Relaxed structures from a DFT study of Ni at the coincidence interface of Rh(111) with two sheets of graphene

They can include metastable forms and reference structures, such as a clean host or a free molecule. Learned potentials proposed many of the starting structures, and made any amorphous part.

A periodic cell (C64NiRh90, net moment 5.8 μB), relaxed in r2SCAN+rVV10 with the first 45 atoms held:
155
Lattice="9.3746 2.3196 0 -6.6962 6.9589 0 0 0 22.1977" pbc="T T T"
C -3.356 3.497 15.655
C 5.347 3.485 15.655
C 4 3.873 15.656
C 6.356 4.457 15.656
C 3.663 5.233 15.655
C 4.673 6.205 15.656
C 5.68 2.144 15.91
C 3.005 2.914 15.913
C 7.684 4.075 15.913
C -2.361 4.456 15.91
C 2.336 5.615 15.91
C 4.34 7.546 15.913
C 4.676 1.186 16.094
C 3.344 1.572 16.113
C 7.012 1.767 16.105
C -0.698 2.72 16.113
C 8.012 2.727 16.094
C 1.674 3.304 16.094
C -1.03 4.066 16.094
C 1.343 4.65 16.105
C -2.7 5.798 16.105
C -4.032 6.185 16.094
C 2.008 6.963 16.094
C 3.008 7.923 16.113
C 2.346 0.584 16.37
C 0.992 0.979 16.419
C 0.657 2.349 16.37
C 9.347 2.323 16.37
C -0.012 5.023 16.354
C -0.347 6.391 16.391
C -1.7 6.785 16.354
C 0.67 7.366 16.354
Rh 0.968 2.531 18.628
Rh 9.034 2.502 18.628
Rh -0.329 4.842 18.623
Rh -4.348 7.182 18.628
Rh -1.699 7.15 18.623
Rh 0.985 7.182 18.623
Rh -1.703 2.513 18.7
Rh 3.668 2.546 18.7
Rh 6.334 2.536 18.697
Rh -3.027 4.827 18.697
Rh 5.01 4.845 18.724
Rh 2.348 4.853 18.697
Rh 3.69 7.157 18.7
Rh 0.991 0.979 0.811
Rh 3.675 0.976 0.803
Rh -3.024 3.296 0.811
Rh -0.349 3.304 0.803
Rh 2.331 3.3 0.806
Rh 5.006 3.297 0.81
Rh 7.686 3.297 0.807
Rh -4.364 5.616 0.807
Rh -1.687 5.618 0.798
Rh 0.991 5.617 0.798
Rh 3.67 5.62 0.81
Rh -0.347 7.936 0.799
Rh 2.327 7.933 0.803
Rh -1.686 2.523 3.003
Rh 0.99 2.521 3.005
Rh 3.666 2.524 3.003
Rh 6.352 2.522 2.997
Rh 9.03 2.527 3.005
Rh -0.35 4.843 2.996
Rh 2.325 4.842 2.996
Rh 5.008 4.845 2.994
Rh -3.027 4.85 2.997
Rh -4.37 7.167 3.005
Rh -1.689 7.167 2.997
Rh 0.993 7.164 2.996
Rh 3.67 7.167 3.002
Rh -0.341 1.749 5.209
Rh 2.321 1.747 5.209
Rh 5.007 1.753 5.194
Rh -1.688 4.071 5.194
Rh 0.992 4.067 5.194
Rh 3.669 4.073 5.194
Rh 6.346 4.072 5.194
Rh -5.707 6.401 5.209
Rh -3.033 6.393 5.195
Rh -0.349 6.392 5.195
Rh 2.33 6.393 5.194
Rh 5.008 6.391 5.193
Rh 0.994 8.716 5.195
Ni 0.99 0.979 7.365
Rh 3.657 0.972 7.357
Rh -3.029 3.3 7.357
Rh -0.338 3.292 7.356
Rh 2.331 3.284 7.356
Rh 5.009 3.299 7.357
Rh 7.697 3.309 7.357
Rh -4.381 5.624 7.357
Rh -1.692 5.617 7.362
Rh 0.992 5.616 7.362
Rh 3.667 5.616 7.357
Rh -0.349 7.941 7.362
Rh 2.329 7.951 7.357
Rh -1.685 2.531 9.505
Rh 0.989 2.496 9.468
Rh 3.67 2.517 9.505
Rh 6.359 2.523 9.508
Rh 9.047 2.537 9.469
Rh -0.357 4.845 9.506
Rh 2.32 4.832 9.508
Rh 5.007 4.844 9.52
Rh -3.035 4.857 9.508
Rh -4.392 7.176 9.469
Rh -1.686 7.17 9.506
Rh 0.991 7.157 9.506
Rh 3.659 7.164 9.505
C -3.357 3.492 12.539
C 5.345 3.486 12.541
C 5.01 4.843 12.475
C 3.667 5.231 12.539
C 4.34 2.52 12.614
C 3 2.909 12.624
C -2.018 3.104 12.612
C 6.683 3.1 12.613
C 7.689 4.069 12.624
C 2.663 4.265 12.611
C -3.692 4.844 12.61
C -5.035 5.231 12.622
C 3.333 6.584 12.611
C 2.332 0.59 12.714
C 4.675 1.17 12.737
C -0.348 1.364 12.701
C 7.017 1.75 12.737
C 1.997 1.944 12.701
C 0.658 2.331 12.714
C 9.361 2.33 12.714
C 0.323 3.684 12.748
C -1.016 4.07 12.735
C 1.328 4.651 12.735
C -2.69 5.808 12.735
C -5.369 6.582 12.7
C 1.996 6.97 12.735
C -3.025 7.161 12.749
C 1.66 8.322 12.749
C -1.351 5.422 12.795
C 0.993 6.003 12.795
C -0.347 6.389 12.849
C -0.683 7.742 12.797
Rh -0.34 1.749 20.843
Rh 2.323 1.747 20.843
Rh 5.011 1.74 20.833
Rh -1.677 4.079 20.834
Rh 0.986 4.06 20.823
Rh 3.661 4.066 20.845
Rh 6.358 4.066 20.845
Rh -5.706 6.401 20.843
Rh -3.034 6.402 20.823
Rh -0.348 6.392 20.823
Rh 2.319 6.396 20.833
Rh 5.009 6.402 20.845
Rh 1.005 8.713 20.823

A periodic cell (C64NiRh90, net moment 6.2 μB), relaxed in r2SCAN+rVV10 with the first 45 atoms held:
155
Lattice="9.3746 2.3196 0 -6.6962 6.9589 0 0 0 22.1977" pbc="T T T"
C -3.356 3.497 15.655
C 5.347 3.485 15.655
C 4 3.873 15.656
C 6.356 4.457 15.656
C 3.663 5.233 15.655
C 4.673 6.205 15.656
C 5.68 2.144 15.91
C 3.005 2.914 15.913
C 7.684 4.075 15.913
C -2.361 4.456 15.91
C 2.336 5.615 15.91
C 4.34 7.546 15.913
C 4.676 1.186 16.094
C 3.344 1.572 16.113
C 7.012 1.767 16.105
C -0.698 2.72 16.113
C 8.012 2.727 16.094
C 1.674 3.304 16.094
C -1.03 4.066 16.094
C 1.343 4.65 16.105
C -2.7 5.798 16.105
C -4.032 6.185 16.094
C 2.008 6.963 16.094
C 3.008 7.923 16.113
C 2.346 0.584 16.37
C 0.992 0.979 16.419
C 0.657 2.349 16.37
C 9.347 2.323 16.37
C -0.012 5.023 16.354
C -0.347 6.391 16.391
C -1.7 6.785 16.354
C 0.67 7.366 16.354
Rh 0.968 2.531 18.628
Rh 9.034 2.502 18.628
Rh -0.329 4.842 18.623
Rh -4.348 7.182 18.628
Rh -1.699 7.15 18.623
Rh 0.985 7.182 18.623
Rh -1.703 2.513 18.7
Rh 3.668 2.546 18.7
Rh 6.334 2.536 18.697
Rh -3.027 4.827 18.697
Rh 5.01 4.845 18.724
Rh 2.348 4.853 18.697
Rh 3.69 7.157 18.7
Rh 0.991 0.979 0.808
Rh 3.676 0.978 0.805
Rh -3.029 3.299 0.805
Rh -0.351 3.304 0.805
Rh 2.332 3.299 0.807
Rh 5.011 3.299 0.805
Rh 7.686 3.298 0.808
Rh -4.365 5.616 0.808
Rh -1.688 5.619 0.801
Rh 0.99 5.617 0.801
Rh 3.67 5.615 0.805
Rh -0.347 7.936 0.802
Rh 2.327 7.931 0.805
Rh -1.687 2.522 3.001
Rh 0.989 2.523 3.003
Rh 3.665 2.525 3
Rh 6.351 2.522 2.997
Rh 9.028 2.525 3.003
Rh -3.027 4.85 2.997
Rh -0.353 4.842 3.002
Rh 2.325 4.843 2.997
Rh 5.008 4.845 2.998
Rh -4.368 7.167 3.003
Rh -1.688 7.17 3.001
Rh 0.995 7.162 3.002
Rh 3.671 7.167 3
Rh 5.008 1.749 5.191
Rh -0.352 1.753 5.198
Rh 2.33 1.754 5.198
Rh -1.687 4.074 5.191
Rh 0.991 4.074 5.196
Rh 3.669 4.073 5.195
Rh 6.345 4.072 5.195
Rh -5.706 6.39 5.198
Rh -3.027 6.39 5.196
Rh -0.35 6.392 5.2
Rh 2.326 6.393 5.191
Rh 5.008 6.391 5.195
Rh 0.987 8.711 5.196
Rh 0.989 0.979 7.36
Rh 3.671 0.982 7.362
Rh -3.038 3.292 7.368
Rh -0.353 3.3 7.362
Rh 2.331 3.3 7.364
Rh 5.006 3.311 7.368
Rh 7.683 3.301 7.365
Rh -4.368 5.615 7.364
Rh -1.692 5.617 7.369
Rh 0.992 5.618 7.369
Rh 3.678 5.613 7.367
Rh -0.351 7.941 7.37
Rh 2.33 7.935 7.363
Rh -1.707 2.521 9.514
Rh 0.982 2.525 9.514
Rh 3.671 2.542 9.514
Rh 6.341 2.54 9.514
Rh 9.028 2.519 9.514
Rh -3.04 4.833 9.514
Rh -0.354 4.84 9.514
Rh 2.343 4.84 9.513
Ni 5.006 4.843 9.484
Rh -4.365 7.17 9.514
Rh -1.692 7.169 9.514
Rh 0.994 7.162 9.514
Rh 3.68 7.15 9.514
C 4.997 4.826 12.512
C 4.327 2.504 12.619
C 2.988 2.893 12.628
C -2.031 3.087 12.615
C 6.671 3.083 12.616
C 5.332 3.471 12.558
C 7.677 4.052 12.624
C 2.651 4.248 12.621
C -3.705 4.827 12.612
C 3.657 5.214 12.558
C 6.004 5.793 12.555
C 3.321 6.567 12.615
C 4.328 7.533 12.62
C -0.36 1.347 12.693
C 7.004 1.733 12.736
C 1.985 1.927 12.696
C 0.645 2.314 12.708
C 9.349 2.313 12.703
C 0.311 3.668 12.747
C -1.028 4.053 12.735
C 1.315 4.635 12.74
C -2.702 5.791 12.732
C -5.382 6.565 12.69
C 1.984 6.953 12.735
C -3.037 7.144 12.741
C -4.377 7.532 12.703
C -2.034 8.112 12.735
C 1.648 8.305 12.742
C -1.364 5.405 12.796
C 0.98 5.986 12.799
C -0.36 6.372 12.85
C -0.695 7.726 12.797
Rh -0.339 1.75 20.843
Rh 2.324 1.746 20.843
Rh 5.011 1.738 20.832
Rh -1.676 4.08 20.832
Rh 0.986 4.06 20.825
Rh 3.661 4.064 20.843
Rh 6.36 4.067 20.843
Rh -5.707 6.401 20.844
Rh -3.034 6.402 20.825
Rh -0.348 6.392 20.826
Rh 2.318 6.397 20.832
Rh 5.007 6.404 20.843
Rh 1.005 8.712 20.825

A periodic cell (C64NiRh90, net moment 5.8 μB), relaxed in r2SCAN+rVV10 with the first 45 atoms held:
155
Lattice="9.3746 2.3196 0 -6.6962 6.9589 0 0 0 22.1977" pbc="T T T"
C -3.356 3.497 15.655
C 5.347 3.485 15.655
C 4 3.873 15.656
C 6.356 4.457 15.656
C 3.663 5.233 15.655
C 4.673 6.205 15.656
C 5.68 2.144 15.91
C 3.005 2.914 15.913
C 7.684 4.075 15.913
C -2.361 4.456 15.91
C 2.336 5.615 15.91
C 4.34 7.546 15.913
C 4.676 1.186 16.094
C 3.344 1.572 16.113
C 7.012 1.767 16.105
C -0.698 2.72 16.113
C 8.012 2.727 16.094
C 1.674 3.304 16.094
C -1.03 4.066 16.094
C 1.343 4.65 16.105
C -2.7 5.798 16.105
C -4.032 6.185 16.094
C 2.008 6.963 16.094
C 3.008 7.923 16.113
C 2.346 0.584 16.37
C 0.992 0.979 16.419
C 0.657 2.349 16.37
C 9.347 2.323 16.37
C -0.012 5.023 16.354
C -0.347 6.391 16.391
C -1.7 6.785 16.354
C 0.67 7.366 16.354
Rh 0.968 2.531 18.628
Rh 9.034 2.502 18.628
Rh -0.329 4.842 18.623
Rh -4.348 7.182 18.628
Rh -1.699 7.15 18.623
Rh 0.985 7.182 18.623
Rh -1.703 2.513 18.7
Rh 3.668 2.546 18.7
Rh 6.334 2.536 18.697
Rh -3.027 4.827 18.697
Rh 5.01 4.845 18.724
Rh 2.348 4.853 18.697
Rh 3.69 7.157 18.7
Rh 0.992 0.979 0.807
Rh 3.676 0.978 0.804
Rh -3.029 3.298 0.804
Rh -0.351 3.304 0.808
Rh 2.33 3.298 0.806
Rh 5.011 3.299 0.804
Rh 7.685 3.3 0.806
Rh -4.361 5.613 0.814
Rh -1.687 5.618 0.797
Rh 0.99 5.618 0.798
Rh 3.665 5.612 0.811
Rh -0.348 7.937 0.799
Rh 2.327 7.937 0.81
Rh -1.685 2.524 3.004
Rh 0.986 2.524 3.005
Rh 3.665 2.526 3.001
Rh 6.35 2.523 2.997
Rh 9.027 2.526 3.004
Rh -3.026 4.85 2.999
Rh -0.35 4.841 2.999
Rh 2.325 4.843 2.999
Rh 5.01 4.845 2.995
Rh -4.369 7.168 3.002
Rh -1.689 7.166 2.997
Rh 0.991 7.162 2.996
Rh 3.67 7.167 3
Rh -0.353 1.763 5.209
Rh 2.322 1.756 5.197
Rh 5.007 1.754 5.196
Rh -1.681 4.069 5.207
Rh 0.981 4.067 5.206
Rh 3.668 4.074 5.195
Rh 6.35 4.077 5.197
Rh -5.707 6.391 5.195
Rh -3.026 6.391 5.193
Rh -0.348 6.385 5.195
Rh 2.329 6.391 5.193
Rh 5.008 6.391 5.193
Rh 0.988 8.711 5.193
Rh 0.976 0.985 7.353
Rh 3.665 0.979 7.36
Rh -3.02 3.308 7.361
Ni -0.35 3.299 7.368
Rh 2.318 3.291 7.359
Rh 5.008 3.302 7.366
Rh 7.685 3.313 7.359
Rh -4.37 5.621 7.355
Rh -1.68 5.612 7.36
Rh 0.991 5.604 7.358
Rh 3.67 5.616 7.358
Rh -0.35 7.938 7.363
Rh 2.326 7.937 7.352
Rh -1.671 2.542 9.472
Rh 0.959 2.531 9.469
Rh 3.667 2.524 9.514
Rh 6.355 2.52 9.513
Rh 9.023 2.521 9.501
Rh -0.351 4.818 9.468
Rh 2.322 4.834 9.503
Rh 5.01 4.846 9.525
Rh -3.029 4.858 9.504
Rh -4.373 7.173 9.506
Rh -1.69 7.167 9.506
Rh 0.988 7.153 9.502
Rh 3.664 7.164 9.508
C 5.339 3.462 12.539
C 5.004 4.819 12.473
C 3.661 5.207 12.538
C 6.012 5.787 12.538
C 4.334 2.496 12.612
C 2.994 2.885 12.625
C -2.024 3.08 12.616
C 6.678 3.076 12.615
C 7.683 4.045 12.631
C 2.658 4.241 12.613
C -3.698 4.82 12.609
C 3.327 6.561 12.61
C 4.334 7.527 12.62
C -0.354 1.34 12.707
C 1.991 1.92 12.704
C 0.652 2.307 12.719
C -1.022 4.046 12.738
C 1.322 4.627 12.737
C -2.696 5.784 12.734
C -5.375 6.558 12.699
C 1.99 6.945 12.735
C -3.031 7.137 12.746
C -4.37 7.525 12.712
C -2.027 8.105 12.736
C 0.315 8.685 12.739
C 2.659 9.265 12.716
C 0.317 3.66 12.751
C -1.357 5.398 12.795
C 0.987 5.979 12.795
C -0.353 6.365 12.846
C -0.689 7.718 12.796
C 1.654 8.298 12.75
Rh -0.339 1.75 20.843
Rh 2.324 1.746 20.842
Rh 5.01 1.738 20.832
Rh -1.677 4.08 20.833
Rh 0.985 4.06 20.824
Rh 3.66 4.065 20.843
Rh 6.36 4.067 20.842
Rh -5.706 6.399 20.846
Rh -3.036 6.401 20.825
Rh -0.348 6.392 20.824
Rh 2.318 6.399 20.835
Rh 5.004 6.404 20.844
Rh 1.006 8.712 20.825

A periodic cell (C64NiRh90, net moment 5.8 μB), relaxed in r2SCAN+rVV10 with the first 45 atoms held:
155
Lattice="9.3746 2.3196 0 -6.6962 6.9589 0 0 0 22.1977" pbc="T T T"
C -3.356 3.497 15.655
C 5.347 3.485 15.655
C 4 3.873 15.656
C 6.356 4.457 15.656
C 3.663 5.233 15.655
C 4.673 6.205 15.656
C 5.68 2.144 15.91
C 3.005 2.914 15.913
C 7.684 4.075 15.913
C -2.361 4.456 15.91
C 2.336 5.615 15.91
C 4.34 7.546 15.913
C 4.676 1.186 16.094
C 3.344 1.572 16.113
C 7.012 1.767 16.105
C -0.698 2.72 16.113
C 8.012 2.727 16.094
C 1.674 3.304 16.094
C -1.03 4.066 16.094
C 1.343 4.65 16.105
C -2.7 5.798 16.105
C -4.032 6.185 16.094
C 2.008 6.963 16.094
C 3.008 7.923 16.113
C 2.346 0.584 16.37
C 0.992 0.979 16.419
C 0.657 2.349 16.37
C 9.347 2.323 16.37
C -0.012 5.023 16.354
C -0.347 6.391 16.391
C -1.7 6.785 16.354
C 0.67 7.366 16.354
Rh 0.968 2.531 18.628
Rh 9.034 2.502 18.628
Rh -0.329 4.842 18.623
Rh -4.348 7.182 18.628
Rh -1.699 7.15 18.623
Rh 0.985 7.182 18.623
Rh -1.703 2.513 18.7
Rh 3.668 2.546 18.7
Rh 6.334 2.536 18.697
Rh -3.027 4.827 18.697
Rh 5.01 4.845 18.724
Rh 2.348 4.853 18.697
Rh 3.69 7.157 18.7
Rh 0.99 0.98 0.807
Rh 3.676 0.978 0.803
Rh -3.034 3.296 0.811
Rh -0.351 3.303 0.804
Rh 2.331 3.299 0.81
Rh 5.01 3.298 0.803
Rh 7.686 3.298 0.807
Rh -4.366 5.621 0.813
Rh -1.684 5.615 0.805
Rh 0.992 5.617 0.798
Rh 3.669 5.616 0.803
Rh -0.347 7.938 0.799
Rh 2.326 7.932 0.804
Rh -1.685 2.523 3.001
Rh 0.99 2.525 3.005
Rh 3.663 2.526 3.004
Rh 6.349 2.523 2.997
Rh 9.028 2.526 3.003
Rh -3.027 4.849 2.996
Rh -0.35 4.845 2.998
Rh 2.326 4.841 2.999
Rh 5.008 4.844 2.997
Rh -4.369 7.167 3.004
Rh -1.691 7.169 2.996
Rh 0.992 7.164 2.997
Rh 3.669 7.165 3
Rh -0.347 1.758 5.198
Rh 2.327 1.765 5.209
Rh 5 1.756 5.196
Rh -1.69 4.073 5.193
Rh 0.997 4.072 5.205
Rh 3.66 4.067 5.208
Rh 6.343 4.072 5.196
Rh -5.706 6.392 5.196
Rh -3.028 6.392 5.192
Rh -0.35 6.392 5.194
Rh 2.331 6.385 5.195
Rh 5.007 6.39 5.194
Rh 0.988 8.711 5.195
Rh 0.988 0.992 7.355
Rh 3.654 0.986 7.355
Rh -3.029 3.297 7.358
Rh -0.34 3.308 7.355
Ni 2.328 3.298 7.37
Rh 4.996 3.293 7.362
Rh 7.686 3.302 7.362
Rh -4.372 5.618 7.354
Rh -1.692 5.62 7.354
Rh 1.001 5.612 7.359
Rh 3.67 5.604 7.36
Rh -0.353 7.94 7.363
Rh 2.329 7.937 7.36
Rh -1.684 2.529 9.511
Rh 1.002 2.538 9.468
Rh 3.641 2.53 9.474
Rh 6.354 2.524 9.514
Rh 9.029 2.52 9.509
Rh 2.324 4.812 9.472
Rh 5.007 4.839 9.519
Rh -3.032 4.854 9.505
Rh -0.354 4.85 9.497
Rh -4.374 7.168 9.501
Rh -1.692 7.171 9.503
Rh 0.987 7.158 9.506
Rh 3.663 7.159 9.511
C 5.328 3.442 12.546
C 4.993 4.798 12.477
C 3.651 5.186 12.542
C 6.001 5.767 12.536
C 4.324 2.476 12.623
C 2.984 2.865 12.635
C -2.035 3.06 12.611
C 6.667 3.055 12.614
C 7.673 4.025 12.625
C 2.648 4.22 12.622
C -3.708 4.8 12.603
C 3.316 6.54 12.606
C 4.324 7.506 12.613
C -0.364 1.319 12.703
C 1.981 1.899 12.708
C 0.641 2.286 12.723
C -1.033 4.025 12.738
C 1.312 4.607 12.744
C -2.706 5.763 12.729
C -5.386 6.537 12.692
C 1.98 6.925 12.731
C -3.041 7.117 12.744
C -4.381 7.504 12.71
C -2.038 8.084 12.739
C 1.644 8.278 12.743
C 0.304 8.664 12.737
C 2.649 9.244 12.708
C 0.307 3.639 12.757
C -1.368 5.377 12.793
C 0.976 5.959 12.796
C -0.364 6.345 12.847
C -0.699 7.698 12.796
Rh -0.34 1.75 20.843
Rh 2.324 1.747 20.843
Rh 5.01 1.738 20.832
Rh -1.679 4.08 20.835
Rh 0.985 4.059 20.824
Rh 3.66 4.064 20.842
Rh 6.36 4.069 20.843
Rh -5.707 6.401 20.844
Rh -3.033 6.401 20.826
Rh -0.349 6.391 20.825
Rh 2.317 6.397 20.832
Rh 5.007 6.406 20.844
Rh 1.005 8.713 20.823

A periodic cell (C64NiRh90, net moment 5.8 μB), relaxed in r2SCAN+rVV10 with the first 45 atoms held:
155
Lattice="9.3746 2.3196 0 -6.6962 6.9589 0 0 0 22.1977" pbc="T T T"
C -3.356 3.497 15.655
C 5.347 3.485 15.655
C 4 3.873 15.656
C 6.356 4.457 15.656
C 3.663 5.233 15.655
C 4.673 6.205 15.656
C 5.68 2.144 15.91
C 3.005 2.914 15.913
C 7.684 4.075 15.913
C -2.361 4.456 15.91
C 2.336 5.615 15.91
C 4.34 7.546 15.913
C 4.676 1.186 16.094
C 3.344 1.572 16.113
C 7.012 1.767 16.105
C -0.698 2.72 16.113
C 8.012 2.727 16.094
C 1.674 3.304 16.094
C -1.03 4.066 16.094
C 1.343 4.65 16.105
C -2.7 5.798 16.105
C -4.032 6.185 16.094
C 2.008 6.963 16.094
C 3.008 7.923 16.113
C 2.346 0.584 16.37
C 0.992 0.979 16.419
C 0.657 2.349 16.37
C 9.347 2.323 16.37
C -0.012 5.023 16.354
C -0.347 6.391 16.391
C -1.7 6.785 16.354
C 0.67 7.366 16.354
Rh 0.968 2.531 18.628
Rh 9.034 2.502 18.628
Rh -0.329 4.842 18.623
Rh -4.348 7.182 18.628
Rh -1.699 7.15 18.623
Rh 0.985 7.182 18.623
Rh -1.703 2.513 18.7
Rh 3.668 2.546 18.7
Rh 6.334 2.536 18.697
Rh -3.027 4.827 18.697
Rh 5.01 4.845 18.724
Rh 2.348 4.853 18.697
Rh 3.69 7.157 18.7
Rh 0.997 0.976 0.814
Rh 3.678 0.978 0.803
Rh -3.028 3.3 0.804
Rh -0.348 3.304 0.804
Rh 2.333 3.3 0.807
Rh 5.011 3.3 0.804
Rh 7.687 3.304 0.813
Rh -4.364 5.616 0.807
Rh -1.686 5.618 0.802
Rh 0.991 5.616 0.797
Rh 3.671 5.615 0.804
Rh -0.347 7.938 0.798
Rh 2.324 7.93 0.811
Rh -1.686 2.524 3.003
Rh 0.99 2.526 3.002
Rh 3.668 2.525 3.001
Rh 6.351 2.521 2.996
Rh 9.03 2.526 3.001
Rh -0.351 4.845 2.999
Rh 2.327 4.845 2.997
Rh 5.01 4.846 2.995
Rh -3.023 4.851 3
Rh -4.365 7.168 3.004
Rh -1.687 7.165 2.999
Rh 0.994 7.163 2.998
Rh 3.674 7.168 3.001
Rh 5.012 1.748 5.196
Rh -0.35 1.754 5.195
Rh 2.332 1.754 5.196
Rh -1.689 4.083 5.207
Rh 0.984 4.077 5.195
Rh 3.671 4.075 5.196
Rh 6.347 4.074 5.195
Rh -5.703 6.392 5.195
Rh -3.016 6.389 5.206
Rh -0.354 6.386 5.207
Rh 2.331 6.392 5.194
Rh 5.016 6.397 5.197
Rh 0.991 8.71 5.192
Rh 0.992 0.982 7.351
Rh 3.681 0.975 7.357
Rh -3.027 3.311 7.362
Rh -0.36 3.305 7.355
Rh 2.33 3.299 7.362
Rh 5.011 3.3 7.365
Rh 7.686 3.3 7.354
Rh -4.355 5.628 7.358
Ni -1.688 5.618 7.371
Rh 0.983 5.611 7.36
Rh 3.673 5.62 7.366
Rh -0.346 7.927 7.357
Rh 2.333 7.938 7.353
Rh -1.689 2.526 9.505
Rh 0.982 2.526 9.506
Rh 3.669 2.523 9.514
Rh 6.357 2.516 9.507
Rh 9.031 2.521 9.502
Rh 2.324 4.841 9.513
Rh 5.011 4.845 9.528
Rh -3.009 4.869 9.47
Rh -0.377 4.855 9.468
Rh -1.681 7.141 9.466
Rh -4.363 7.175 9.501
Rh 0.994 7.155 9.497
Rh 3.671 7.167 9.511
C 5.375 3.548 12.541
C -3.327 3.554 12.55
C 5.04 4.905 12.477
C 3.698 5.294 12.534
C -1.655 1.812 12.627
C 4.37 2.582 12.611
C 3.03 2.971 12.615
C -1.988 3.167 12.617
C 6.714 3.162 12.618
C 2.694 4.327 12.598
C -3.662 4.906 12.627
C -5.004 5.293 12.634
C 3.364 6.647 12.611
C 0.017 0.073 12.716
C 2.363 0.652 12.718
C 4.705 1.232 12.741
C -0.318 1.426 12.701
C 7.047 1.812 12.74
C 2.027 2.006 12.695
C 0.688 2.393 12.705
C 0.353 3.747 12.737
C -0.986 4.133 12.733
C 1.358 4.714 12.722
C -2.66 5.87 12.747
C -5.339 6.644 12.708
C 2.027 7.032 12.732
C 1.691 8.385 12.75
C -1.321 5.484 12.795
C 1.023 6.066 12.785
C -0.317 6.452 12.843
C -2.995 7.224 12.756
C -0.653 7.805 12.798
Rh -0.337 1.749 20.845
Rh 2.323 1.746 20.844
Rh 5.011 1.739 20.833
Rh -1.675 4.081 20.833
Rh 0.987 4.06 20.823
Rh 3.661 4.064 20.841
Rh 6.362 4.067 20.843
Rh -5.709 6.401 20.846
Rh -3.034 6.402 20.824
Rh -0.348 6.393 20.824
Rh 2.318 6.399 20.834
Rh 5.008 6.404 20.842
Rh 1.006 8.715 20.826

A periodic cell (C64NiRh90, net moment 5.8 μB), relaxed in r2SCAN+rVV10 with the first 45 atoms held:
155
Lattice="9.3746 2.3196 0 -6.6962 6.9589 0 0 0 22.1977" pbc="T T T"
C -3.356 3.497 15.655
C 5.347 3.485 15.655
C 4 3.873 15.656
C 6.356 4.457 15.656
C 3.663 5.233 15.655
C 4.673 6.205 15.656
C 5.68 2.144 15.91
C 3.005 2.914 15.913
C 7.684 4.075 15.913
C -2.361 4.456 15.91
C 2.336 5.615 15.91
C 4.34 7.546 15.913
C 4.676 1.186 16.094
C 3.344 1.572 16.113
C 7.012 1.767 16.105
C -0.698 2.72 16.113
C 8.012 2.727 16.094
C 1.674 3.304 16.094
C -1.03 4.066 16.094
C 1.343 4.65 16.105
C -2.7 5.798 16.105
C -4.032 6.185 16.094
C 2.008 6.963 16.094
C 3.008 7.923 16.113
C 2.346 0.584 16.37
C 0.992 0.979 16.419
C 0.657 2.349 16.37
C 9.347 2.323 16.37
C -0.012 5.023 16.354
C -0.347 6.391 16.391
C -1.7 6.785 16.354
C 0.67 7.366 16.354
Rh 0.968 2.531 18.628
Rh 9.034 2.502 18.628
Rh -0.329 4.842 18.623
Rh -4.348 7.182 18.628
Rh -1.699 7.15 18.623
Rh 0.985 7.182 18.623
Rh -1.703 2.513 18.7
Rh 3.668 2.546 18.7
Rh 6.334 2.536 18.697
Rh -3.027 4.827 18.697
Rh 5.01 4.845 18.724
Rh 2.348 4.853 18.697
Rh 3.69 7.157 18.7
Rh 0.992 0.978 0.808
Rh 3.675 0.979 0.803
Rh -3.029 3.3 0.804
Rh -0.354 3.302 0.81
Rh 2.331 3.298 0.806
Rh 5.011 3.299 0.808
Rh 7.686 3.297 0.806
Rh -4.366 5.616 0.807
Rh -1.687 5.623 0.804
Rh 0.995 5.615 0.804
Rh 3.672 5.615 0.803
Rh -0.346 7.937 0.798
Rh 2.328 7.933 0.804
Rh -1.686 2.522 3.002
Rh 0.992 2.524 3.002
Rh 3.669 2.527 3.003
Rh 6.349 2.523 2.999
Rh 9.028 2.525 3.002
Rh -3.026 4.847 2.996
Rh -0.35 4.844 2.995
Rh 2.327 4.845 2.998
Rh 5.009 4.842 2.997
Rh -4.367 7.167 3.002
Rh -1.689 7.167 2.997
Rh 0.991 7.166 2.995
Rh 3.671 7.167 3.001
Rh -0.351 1.752 5.195
Rh 2.335 1.76 5.197
Rh 5.007 1.763 5.205
Rh -1.689 4.071 5.193
Rh 0.991 4.075 5.191
Rh 3.679 4.071 5.207
Rh 6.339 4.065 5.207
Rh -5.705 6.391 5.197
Rh -3.026 6.392 5.193
Rh -0.35 6.392 5.192
Rh 2.331 6.391 5.194
Rh 5.011 6.384 5.196
Rh 0.982 8.712 5.194
Rh 0.991 0.981 7.357
Rh 3.668 0.993 7.356
Rh -3.028 3.284 7.359
Rh -0.347 3.297 7.352
Rh 2.341 3.307 7.357
Ni 5.008 3.301 7.372
Rh 7.676 3.293 7.358
Rh -4.367 5.617 7.363
Rh -1.692 5.617 7.354
Rh 0.991 5.62 7.354
Rh 3.681 5.612 7.361
Rh -0.362 7.946 7.357
Rh 2.328 7.938 7.36
Rh -1.684 2.522 9.505
Rh 0.989 2.525 9.506
Rh 3.688 2.538 9.473
Rh 6.33 2.531 9.47
Rh 9.03 2.524 9.508
Rh -3.031 4.848 9.509
Rh -0.355 4.845 9.499
Rh 2.324 4.843 9.504
Rh 5.013 4.822 9.483
Rh -4.365 7.169 9.508
Rh -1.691 7.167 9.497
Rh 0.986 7.163 9.502
Rh 3.663 7.164 9.515
C 5.056 4.887 12.491
C 3.714 5.276 12.544
C -1.64 1.794 12.634
C 4.386 2.565 12.617
C 3.046 2.954 12.621
C -1.973 3.149 12.622
C 6.729 3.145 12.629
C -3.312 3.536 12.552
C 5.391 3.531 12.553
C 2.71 4.309 12.609
C -3.646 4.889 12.616
C -4.988 5.275 12.623
C 3.379 6.629 12.611
C 0.033 0.055 12.713
C 2.378 0.634 12.706
C 4.721 1.215 12.738
C -0.302 1.408 12.701
C 7.063 1.795 12.747
C 2.043 1.988 12.692
C 0.704 2.376 12.705
C 0.369 3.729 12.742
C -0.97 4.115 12.737
C 1.374 4.696 12.729
C -2.644 5.853 12.739
C -5.323 6.627 12.696
C 2.042 7.014 12.734
C -2.979 7.206 12.745
C -1.305 5.467 12.797
C 1.039 6.048 12.792
C -0.301 6.434 12.848
C -0.637 7.788 12.801
C 1.706 8.367 12.751
Rh 2.324 1.746 20.842
Rh 5.012 1.739 20.833
Rh -0.34 1.751 20.843
Rh -1.675 4.083 20.835
Rh 0.984 4.059 20.825
Rh 3.661 4.063 20.843
Rh 6.36 4.068 20.843
Rh -5.707 6.401 20.843
Rh -3.034 6.402 20.824
Rh -0.346 6.39 20.826
Rh 2.317 6.396 20.834
Rh 5.007 6.404 20.841
Rh 1.005 8.713 20.823
